HSE06@PBE gives a two-dimensional (2D) nanosheet of ZrSnN2Cl2 an E_vac − E_CBM of 5.2 eV. DFT (PBE) gives HfMoSe3Te (P3m1, #156) (remark: doubtful: it includes the strain energy of another functional's geometry) a heat of formation of -0.7 eV atom⁻¹. HSE06 hybrid DFT predicts that Mg5Zn2Se7 (Immm, #71) has a calculated bandgap energy of 1.0 eV. PBE0 predicts that In2AlAs2Sb (P3m1, #156) (at a pressure of 6 GPa) has a calculated bandgap energy of 1.1 eV. DFT (PBE) predicts that TiNbSi4 (Amm2, #38) has a V/N of 15 Å3/atom. PET-OMat-S (machine-learned potential) predicts that PtNiSn2 (P-3m1) has a bulk modulus B of 116 GPa. DFT (PBE) predicts that ordered Ge0.5Si0.5O2 (P21, #4) has a lattice parameter a of 5.064 Å, a b-axis lattice constant of 5.100 Å, a length of lattice vector c of 7.135 Å, a mass per unit volume of 2.969 g cm⁻³ and a β (conventional cell) of 90.28 degrees. r²SCAN0 predicts that α′-Ga2S3 (Cc, #9) (shear strain of +6.75% between the [100] and [010] directions) has a calculated bandgap energy of 3.7 eV. When unstrained Ga2S3 (Cc) is measured, the band gap is 3.2 eV.